First-principles data

Within HSE06 ΔSCF on r²SCAN+rVV10 geometries, a surface O atom (bonded to H and Si, and to Hf of the adsorbate; level with the adsorbate-free surface's top heavy atom) beside the adsorbed product of the step O-Hf(NEtMe)3* + AcOH → O-Hf(NEtMe)2(OAc)* + HNEtMe (earlier: Hf(NEtMe)4 binds at O-H and loses NEtMe as HNEtMe) on low-cristobalite SiO2 (101) facet terminated by single silanols at 4.9/nm² (0.61 nm⁻² coverage) (remark: its lab check passed, but had no case like this; the product may have lower forms) is found to have an O 1s core-level binding energy (CLBE, from the surface's pre-adsorption vacuum level, aligned to one measured peak) of 538.84 eV and a XPS chemical shift of O 1s from the substrate component of 0.89 eV.

Within DFT-r2SCAN, a Ga atom (bonded to 4 O; 3.24 Å from the defect) at an O vacancy holding two H (charge 0; as two H on metals; the missing O was bonded to 2 Ga and 1 Zn; nearest metals Ga at 1.8 Å, Ga at 2.1 Å, Zn at 2.1 Å, Ga at 3.5 Å and Zn at 3.7 Å) in amorphous Ga-Zn mixed oxide with a molar Ga-to-Zn ratio of 1:1 (remark: such values missed their lab check; a learned potential made the glass) is found to have a C_Q(⁷¹Ga) of -15.5 MHz and a quadrupole asymmetry parameter η of 0.17.

Within RPBE//rev-vdW-DF2, the reaction Ti(CH3)2Cp2* + H* → Ti(CH3)Cp2* + CH4* on Si-terminated C49-TiSi2(021) (axes a < c < b) (remark: the saddle is only one stage's, and another may be higher; the barrier may be far too high, as the path may not begin at the reactant's lowest pose; DFT didn't follow the whole path) is found to have an Ea relative to separately adsorbed reactants of 0.93 eV.

Within r²SCAN-D4/SMD//B3LYP-D4, the aqueous cleavage of the Nb-O bond of NbO(OH)2-ONbO(OH)2 (a cluster model of Nb2O5) by H3PO4 (3 further explicit waters, etchant at 1 mol/L, a path on which the metal first binds the new group) (remark: this method missed its lab check; the metal has fewer neighbors than in many solids, so may react far more easily than its film; the metal may hold too few waters; ωB97M-V's barriers on metals are below measured ones; forms with a further bridge, which can be much lower, were left out) is found to have an effective activation Gibbs energy at 25 °C (maximum rise above the lowest preceding minimum, reactants included) of 33.0 kJ/mol and a log10(k_Eyring/s⁻¹) per bond at 25 °C with 1 mol/L etchant of 7.0.

the Σ = 5 (210) symmetric tilt boundary about [001] in fcc copper decorated with substitutional tantalum (boundary area 0.14 nm² per tantalum atom, laterally clamped tension normal to the boundary at 0 K, bicrystal with 30 sites, least width 3.6 Å, boundary spacing 12 Å, clean bicrystal length as gauge length, tension counted positive) was studied in RPBE (remark: not fully relaxed), where its normal stress at 27% elongation equals 11.3 GPa.

the aqueous cleavage of the Si-N bond of Si(OPO(OH)2)(OH)2-NHSiH3 (a cluster model of nitride in phosphoric acid) by HF with HCl (3 further explicit waters, etchant at 1 mol/L, its parts already together, associative path) was studied in ωB97M-V/C-PCM//B3LYP-D4 (remark: this method missed its lab check; the change with temperature is unreliable; ωB97M-V's Si-N barriers are far below those from measured etch rates), where its decadic logarithm of the Eyring–Polanyi rate per bond in s⁻¹ at 80 °C with the pre-formed etchant complex at 1 mol dm⁻³ equals 10.0.

Within r²SCAN+rVV10, the reaction SiH2(NEt2)2 → SiH2(NEt2)* + NEt2* (dissociative adsorption) on bare Ge(100) with asymmetric dimers in a p(2×2) arrangement (A = 1.28 nm² per surface cell) (remark: not checked against measurements) is found to have an adsorption energy prior to reaction, negative for binding of -1.41 eV, a reaction energy from separated reactants to product of -1.31 eV and a ΔE_rxn from the separated reactants to the product, at the most favourable site found of -1.54 eV.

the reaction Pt(CH3)3(Cp)* → Pt(CH3)2(Cp)* + CH3* on Si-terminated PtSi(011) (axes b < a < c) precovered with 3.8 N(CH3)2 per nm² (1.58 nm² cell) was studied in harmonic transition-state theory on r²SCAN+rVV10//rev-vdW-DF2 (remark: the same calculation in rev-vdW-DF2 missed its lab check on clean surfaces' barriers; may be too fast, as any rise to the separated fragments isn't counted), where its base-10 logarithm of the forward reaction rate constant in s⁻¹ at 200 °C equals 2.6, its base-10 logarithm of the forward reaction rate constant in s⁻¹ at 300 °C equals 4.3, its base-10 logarithm of the forward reaction rate constant in s⁻¹ at 400 °C equals 5.5 and its log10 of the reactive uptake coefficient at 300 °C, excluding site blocking by the layer equals -9.0.

the gas-phase reaction of ZnCl2 with (CH3)3CNH2 giving Zn((CH3)3CNH)Cl and HCl was studied in collision-limit rate theory on CCSD(T)//ωB97X-D3(BJ) (remark: the same calculation in ωB97M-V missed its lab check on rates; no saddle was found, and the real rate may be far lower), where its upper limit to log₁₀ k at 100 °C (high-pressure limit, k in cm³ molecule⁻¹ s⁻¹) equals -22.2, its upper limit to log₁₀ k at 200 °C (high-pressure limit, k in cm³ molecule⁻¹ s⁻¹) equals -19.4, its upper limit to log₁₀ k at 300 °C (high-pressure limit, k in cm³ molecule⁻¹ s⁻¹) equals -17.6 and its upper limit to log₁₀ k at 400 °C (high-pressure limit, k in cm³ molecule⁻¹ s⁻¹) equals -16.3.

Within HISS + one-dimensional multiphonon theory with HSE06 coupling, a Se dopant on an O site in monoclinic ZrO2 [P21/c] (O site in a shell of 4 Zr, mean radius 2.21 Å, charge states +5 and +4 with net moments of 1 μB and 0 μB respectively) (remark: it has rearranged away from the named sites; one charge is never the lowest (negative U); an unsure charge correction; the host also self-traps holes; the repulsion is overstated; such values missed their lab check badly, and real capture can be far faster) is found to have a hole trapping cross-section at 300 K, direct multiphonon mechanism, trap charge +4 before capture of 3e-23 cm².

Within DFT-HSE06, an O vacancy near the interface of HfO2 on SiO2 on Si(001) (depth 1.8 Å into a-HfO2 from the second SiO2–HfO2 interface (interface 3), bonded to 3 Hf) (remark: one site in one model) is found to have an integrated spin density in charge state +1 of 1 μB, a shortest Hf-Hf distance across the vacancy in charge state +1 of 3.33 Å and a largest local magnetic moment by Hirshfeld analysis, on Hf, charge state +1 of 0.34 μB.

A recoil event initiated on the carbon sublattice of SiC [P63mc] (polytype 4H, PKA site: one of the inequivalent sites, coordination: 4 Si, cell: 192 atoms, 0 K, recoil angle: ~3° to [0001] and 68° to a bonded neighbor's direction, impact parameter: 0.2 Å to Si at 3.1 Å along the recoil axis) was studied in r²SCAN molecular dynamics (remark: not checked against measurements; from the kinematics of one head-on collision with a free atom), where its lowest H ion impact energy that can deliver the threshold recoil for any residual damage equals 325 eV, its lowest He ion impact energy that can deliver the threshold recoil for any residual damage equals 124 eV, its lowest B ion impact energy that can deliver the threshold recoil for any residual damage equals 93.3 eV, its lowest F ion impact energy that can deliver the threshold recoil for any residual damage equals 98.0 eV, its lowest Ar ion impact energy that can deliver the threshold recoil for any residual damage equals 131 eV and its lowest As ion impact energy that can deliver the threshold recoil for any residual damage equals 195 eV.

the aqueous conversion of [Cu(C9H6NO)(H2O)4]⁺ (octahedral, doublet, ligand bound by 1 phenolic O and 1 ring N) to [Cu(C9H6NO)(H2O)2]⁺ (square planar, doublet, ligand bound by 1 phenolic O and 1 ring N) (balanced by liquid water; ligand, in any protonation state: 8-hydroxyquinolinate) was studied in LC-ωPBE-D3(BJ)/SMD//B3LYP-D4 with no outer waters (remark: not checked against measurements), where its standard Gibbs energy difference (products − reactants) at 25 °C equals -3.1 kJ/mol.

Within DFT-HSE06, Si on Hf's site next to a vacancy of O in HfZrO4 [Pc] (polar orthorhombic phase, Hf and Zr in alternate (001) planes, charge -1, spin 1/2, on the O site with 2 Hf and 1 Zr at a mean 2.11 Å, about C1 symmetry, nucleus: O with 2 Zr at 2.07 to 2.12 Å and 1 Hf at 2.13 Å, 2.77 Å from the atom with the most spin) (remark: the sign means little, as η is near 1) is found to have a ¹⁷O quadrupole coupling constant of -1.33 MHz and a η of 0.99.

a Si dangling bond (backed by two O and one Si) with added Cl near the interface of SiO2 on Si(001) (model 2) (0.9 Å into the a-SiO2 from interface 1) was studied in DFT-r2SCAN (remark: one site in one model; the defect moves or rebonds away from this site; the site was built around H, so may be tight; a lower structure may be missing; not checked against measurements), where its defect passivation energy with chemical potentials set by Cl2 molecules (Fermi energy at Si midgap, negative if exothermic) equals -1.99 eV and its reaction energy ΔE of defect + HCl → passivated defect + 1/2 H2 (Fermi level at Si midgap, negative when exothermic) equals -1.03 eV.

Within r²SCAN on HSE06 geometries, an Y dopant on a La site in hexagonal La2O3 [P-3m1] (charge +1, spin 1/2, about C1 symmetry, nucleus: Y with 7 O at 2.19 to 2.92 Å, part of the defect, 2.92 Å from the atom with the most spin) is found to have a Voronoi spin population of the atom of -0.006 electrons.

Within optB88-vdW//rev-vdW-DF2, the reaction Ti(N(CH3)2)2Cl2* → Ti(CH3NCH2)(N(CH3)2)Cl2* + H* on Al-terminated γ-TiAl(110) precovered with 3.7 CH3CH(CH2)CH3 per nm² (in-plane cell area 1.37 nm²) (remark: the same calculation in rev-vdW-DF2 missed its lab check on clean surfaces' barriers; the surface itself rearranges; the barrier may be too high, as the path starts above the reactants' lowest state; the layer rearranges into a higher form than its reference, and a lower one may exist; may include a further rebuilding of the surface) is found to have an activation energy from the adsorbed reactant of 1.95 eV.

Within HSE06 ΔSCF on r²SCAN+rVV10 geometries, a Cl atom (bonded to 2 In of the surface) of reacted HCl (split into Cl (on In) and H (on O)) on uncovered (111) face of In2O3 in its bixbyite form (0.56 nm⁻² coverage) (remark: its lab check passed, but had no case like this; other products may be lower) is found to have a Cl 2p3/2 core-level binding energy (CLBE, from the surface's pre-adsorption vacuum level, aligned to one measured peak) of 203.52 eV.

an O vacancy near the interface of amorphous HfO2 on amorphous In2O3 (5.4 Å into the amorphous HfO2 from interface 1, at a site bonded to 2 Hf) was studied in DFT-HSE06 (remark: one site in one model), where its integrated spin density in charge state +1 equals 1 μB, its shortest Hf-Hf distance across the vacancy in charge state +1 equals 3.67 Å and its largest local magnetic moment by Hirshfeld analysis, on Hf, charge state +1 equals 0.53 μB.

HF2⁻-mediated Ge–O bond scission in the GeO2 model cluster Ge(OH)3-OGe(OH)3 in water (6 additional explicit water molecules, 1 M etchant, associative mechanism) was studied in ωB97M-V/C-PCM//B3LYP-D4 (remark: this method missed its lab check; in ωB97M-V/SMD it lies below a neighboring minimum, so is no barrier from that side; the vibrations don't confirm a saddle), where its ΔG(TS3, Ge–O cleavage) vs. separated reactants at 25 °C equals 4.7 kJ/mol.

one Pd atom on free-standing monolayer 1H-MoS2 with two S vacancies, one in each face and as close as they can be, at 4% biaxial tension was studied in HSE06+rVV10 on r²SCAN+rVV10 geometries (remark: not checked against measurements; assumes that the spin changes freely; leaving the opening costs more), where its cross-layer diffusion barrier starting at the landing site equals 0.94 eV.

Within r²SCAN ΔSCF on r²SCAN+rVV10 geometries, a surface Ga atom (bonded to 3 N, and to O of the adsorbate; level with the adsorbate-free surface's top heavy atom) beside intact adsorbed N2O on bare GaN(10-10) (coverage 1.01 per nm²) (remark: its lab check passed, but had no case like this) is found to have a XPS chemical shift of Ga 2p3/2 from the substrate component of 0.42 eV, a Ga 2p3/2 XPS shift due to initial-state effects, measured from the substrate's own peak of 0.16 eV and a final-state contribution to the Ga 2p3/2 core-level shift relative to the substrate peak of 0.26 eV.

the (221)[1-10] Σ9 symmetric tilt grain boundary in fcc Al (elongated perpendicular to the interface at 0 K, in-plane lattice constrained, 80-site bicrystal, least width 5.6 Å, interfaces separated by 14 Å, 450 eV cutoff) was studied in RPBE (remark: not checked against measurements; a rearranged structure's, as its atoms slid first; usually a few % past an instability), where its ideal tensile strength (maximum normal stress) equals 7.9 GPa.

The reaction Sc(C2H5)2* + F* + C2H6(g) → Sc(C2H5)3* + HF(g) at a top Sc atom (originally bonded to 5 F) on ScF3(100), fivefold site (surface area of 1.62 nm² per cell) was studied in RPBE//r²SCAN+rVV10 (remark: not checked against measurements; includes a rearrangement of the surface), where its reaction energy of the ligand uptake step equals 3.77 eV.

An ordered monolayer of the silanetriol C4H12O3Si (O-H* + R-Si(OH)3 → O-Si(OH)2R* + H2O, R = butyl) on Si(111), with one OH on each top Si atom (3.91 molecules per nm², 2 per cell) was studied in rev-vdW-DF2 (remark: this kind of calculation missed its lab check; such tilts were far too large; the silanes aren't cross-linked), where its average tilt of the tails away from the perpendicular to the surface equals 20.5 degrees.

An O atom (neighbours Ga at 1.84 Å (which has 4 O), Ga at 1.88 Å (4 O), In at 2.15 Å (4 O); 3.6 Å from the defect) at an O vacancy holding one H (charge -1; as H on metal; the missing O was bonded to 1 In and 2 Ga; nearest metals Ga at 1.4 Å, Ga at 1.6 Å, In at 2.4 Å, Ga at 2.8 Å and Ga at 3.4 Å) in amorphous In-Ga mixed oxide with a molar In-to-Ga ratio of 1:5 was studied in LAK ΔSCF on r²SCAN geometries (remark: not checked against measurements; a learned potential made the glass; metals trap two of the electrons, and in HSE06 such forms are almost never as stable as charge +1; without the cell's charged background, about 0.2 eV higher per unit of positive charge), where its EB(O 1s) − ⟨EB(O 1s, defect-free film)⟩ equals 0.16 eV.

Within r²SCAN molecular dynamics, the recoil ejection of Zn from the surface of bare wurtzite ZnO(10-10) (kick 50° from the outward normal at a random open azimuth to the Zn atom, which has 3 Zn-O bonds to the surface and lies 0.34 Å below the highest atom, 1.34 nm² cell at 0 K, one trajectory after a recoil of 10.81 eV) (remark: may be off, as the trajectory didn't conserve energy well) is found to have a force pulling the Zn atom back toward the surface at 169.39 fs of 0.25 eV/Å and a force pulling the Zn atom back toward the surface at 217.39 fs of 0.13 eV/Å.

An O atom (bonded to 3 In and 1 Zn; 3.50 Å from the defect) at an O vacancy with one H 2.8 Å away (charge -1; as H on metal; the missing O was bonded to 3 In; the metals nearest to the vacant site are In at 1.6 Å, In at 1.8 Å, In at 2.3 Å, In at 3.2 Å and Ga at 3.6 Å) in amorphous In-Ga-Zn oxide (In:Ga:Zn = 3:1:1) was studied in HSE06 on r²SCAN geometries (remark: such values missed their lab check; a learned potential made the glass; it may ionize in a larger cell; metals trap two of the electrons, and in HSE06 such forms are almost never as stable as charge +1), where its oxygen-17 quadrupolar coupling C_Q equals 3.45 MHz.

Within LAK on r²SCAN geometries, an O atom (bonded to 1 In and 3 Zn at 1.95 to 2.12 Å) (the lower in coupling of 2 such) in amorphous In-Zn mixed oxide with a molar In-to-Zn ratio of 1:3 (melt-quench model no. 6, without defects) (remark: such values missed their lab check; a learned potential made the glass) is found to have an oxygen-17 quadrupolar coupling C_Q of -2.50 MHz.

Within transition-state theory with Eckart tunneling on ωB97M-V//ωB97X-D3(BJ), the gas-phase oxidative addition Ru(C2H5)Cp(CO) + HBr → RuH(C2H5)CpBr(CO) (remark: this method missed its lab check on rates; may be far slower at low pressure) is found to have a high-pressure-limit log₁₀(reaction efficiency per collision) at 100 °C of -6.9, a high-pressure-limit log₁₀(reaction efficiency per collision) at 200 °C of -6.2, a high-pressure-limit log₁₀(reaction efficiency per collision) at 300 °C of -5.7 and a high-pressure-limit log₁₀(reaction efficiency per collision) at 400 °C of -5.3.

the gas-phase dissociation PH(NEt2)2⁺ → P(NEt2)2 + H⁺ was studied in ωB97M-V//ωB97X-D3(BJ) (remark: not checked against measurements), where its ΔE of dissociation at 0 K equals 9.57 eV.

Within PBE0-D3(BJ) on r²SCAN+rVV10 geometries, the reaction Si-N + CH3OH → Si-OCH3 + H-N of one molecule with one Si-N bond in a-Si2N2O (one representative scissile bond of 1.69 Å making angles of 90° and 156° at N, first shells: 1 O and 3 N around the attacked Si, 3 Si around the leaving N) (remark: a learned potential made the glass) is found to have a computed zone-centre energy gap of the cell prior to the molecule's arrival of 4.96 eV and a computed cell bandgap at the Γ point with the molecule adjacent, prior to reaction of 5.05 eV.